{"formula": "Ca1 Cu1 P2", "sg": "Cmcm", "case": "(100)-oriented surface, 10.2-Å-thick slab", "xc": "DFT-PBEsol", "calculated band gap [eV]": 0.0}
{"formula": "Al1 Fe3 Si2", "sg": "P4/mmm", "case": "(110)-oriented surface, 7.8-Å-thick slab", "xc": "DFT-PBEsol", "work function [eV]": 4.9}
{"formula": "Hg1 Pb4 Se5", "sg": "C2/m", "xc": "MACE-MPA-0 (machine-learned potential)", "energy of formation [eV/atom]": -0.5}
{"formula": "Al1 F5 K1 Rb1", "sg": "Pmmm", "case": "neutral point defect Rb_i, 32-atom simulation cell", "xc": "DFT-HSE06", "calculated widest gap near the Fermi level [eV]": 8.178, "calculated gap between filled and empty levels [eV]": 0.000}
{"formula": "Ga4 O7 Sr1", "sg": "C2/c", "case": "point defect Hg_Ga (site 1 of 2), 1 in every 8 substituted", "xc": "PBE0", "calculated widest gap near the Fermi level [eV]": 2.531, "calculated gap between filled and empty levels [eV]": 2.066, "net spin moment of the cell [μB]": 1, "largest spin moment on one atom [μB]": 0.242}
{"formula": "ordered Al0.5Ga0.5N", "sg": "P3m1", "case": "point defect Zn_Ga, 1 in every 9 substituted", "xc": "DFT-r2SCAN", "remark": "doubtful: the moment doesn't fit the electron count, so bands are partly filled on this k-mesh", "net spin moment of the cell [μB]": 0.851, "largest spin moment on one atom [μB]": 0.123}
{"formula": "BaAuNiSn2", "case": "(100) film, about 9 Å thick (on the ordered crystal's own axes), with Si for the outermost Sn", "xc": "HSE12s", "work function [eV]": 3.8}
{"formula": "Sc6AlGaO2", "sg": "Fmmm", "xc": "DFT-PBEsol", "energy of formation [eV/atom]": -1.5}
{"formula": "Ga3 Hf3 Ta2", "sg": "P63/mcm", "case": "point defect Ge_Ga, 1 in every 12 substituted", "xc": "DFT-PBEsol", "density of states within about 0.4 eV of the Fermi level [states/eV per atom]": 0.508}
{"formula": "In1 Pd4 Sr2 Zn3", "sg": "P-4m2", "case": "neutral point defect v_Zn (5-fold site), 30-atom simulation cell", "xc": "DFT-r2SCAN", "density of states within about 0.4 eV of the Fermi level [states/eV per atom]": 0.372}
{"formula": "Hf3TiBi2P2", "sg": "P3m1", "case": "(11-20) surface, 3.8 Å film", "xc": "DFT-HSE06", "calculated band gap [eV]": 0.0}
{"formula": "Ag2 S2 Sr1", "sg": "P-3m1", "xc": "DFT-PBEsol", "remark": "doubtful", "mean electronic relative permittivity": 7.871, "long-wavelength refractive index (mean over directions)": 2.806}